crystal & symmetry & case & functional & remark & result \\
\hline
ordered InSe$_{0.5}$S$_{0.5}$ & - & two-dimensional crystal, +1.5% in-plane biaxial strain & PBE+D4 & doubtful & E$_{vac}$ − E$_{CBM}$ 4.51 eV \\
Ga$_{2}$InSc$_{3}$N$_{6}$ & P3m1 & - & r2SCAN+rVV10+SOC & - & formation energy per atom -1.19 eV atom⁻¹ \\
wolframite-type WZnO$_{4}$ & - & -0.75% axial strain in the [100] direction & HSE06@PBE & - & calculated band gap 4.75 eV \\
MnCuAsO$_{4}$ & Pnma & - & PBE+U & - & calculated band gap on the k-point mesh, which may exceed the true gap (0 if below 0.1 eV) 0.00 eV \\